First-principles data

r2SCAN gives the (111) surface of LiPd2Sn (space group Fm-3m) a surface energy per unit area of 1.03 J/m2.